Calculated properties

r2SCAN run on tetragonal Mo₂NbTi (P4/mmm, tetragonal) finished: lattice constant a = 4.508 Å, lattice constant c = 3.184 Å
HSE06 run on orthorhombic Al₂GaPSb₂ (Imm2, orthorhombic) finished: lattice constant a = 4.194 Å, lattice constant b = 12.57 Å, lattice constant c = 5.921 Å, density = 4.236 g/cm³, mean distance to the nearest neighbour = 2.475 Å, shortest distance between two atoms = 2.372 Å
r2SCAN run on D03 Fe₃Ge, gallium incorporated on the iron sublattice (Ga_Fe) (next to 8 Fe), 1 of 24 replaced finished: lattice constant a = 5.776 Å, mean distance from the doped site to its 8 nearest neighbours = 2.449 Å, change in volume per atom = 1.216 %
r2SCAN run on trigonal NiSiP₂ (P3m1, trigonal) finished: lattice constant a = 3.471 Å, lattice constant c = 6.395 Å, density = 3.701 g/cm³, mean distance to the nearest neighbour = 2.215 Å, shortest distance between two atoms = 2.175 Å
HSE06 run on trigonal Ba₂H₃I (P-3m1, trigonal), strontium incorporated on the barium sublattice (Sr_Ba), x_Sr = 25% finished: lattice constant a = 4.433 Å, lattice constant c = 8.008 Å, mean distance from the doped site to its 4 nearest neighbours = 2.536 Å, change in volume per atom = -3.898 %
r2SCAN run on tetragonal AlPd₃ (I4/mcm, tetragonal), germanium incorporated on the aluminum sublattice (Ge_Al), 1 of 8 replaced finished: lattice constant a = 5.377 Å, lattice constant c = 8.075 Å, mean distance from the doped site to its 8 nearest neighbours = 2.592 Å, change in volume per atom = 0.228 %
PBEsol run on CrCu7 (Fm-3m), V substituting for Cr, 1 in 4 finished: lattice constant a = 7.216 Å, mean distance from the doped site to its 12 nearest neighbours = 2.550 Å, change in volume per atom = 0.148 %
r2SCAN run on hexagonal V₄N₂PAs (P-6m2, hexagonal), oxygen incorporated on the nitrogen sublattice (O_N), 1 of 8 replaced finished: lattice constant a = 3.075 Å, lattice constant c = 11.06 Å, mean distance from the doped site to its 6 nearest neighbours = 2.112 Å, change in volume per atom = 0.491 %